First-principles data

* Hf2Pt9Bi in P4/mmm, neutral Pt vacancy (V_Pt) (site 3 of 4), supercell of 24 atoms: r2SCAN+SOC average DOS within approximately ±0.4 eV of the Fermi level 0.399 states/eV per atom
* BaRu2AsP in I4mm, Pb-on-As substitution (Pb_As), substitution level 1/5: r2SCAN lattice parameter a 4.118 angstrom, c lattice constant 12.43 angstrom, average distance from the impurity site to the 4 nearest atoms 2.675 angstrom, relative change in volume per atom 1.884 %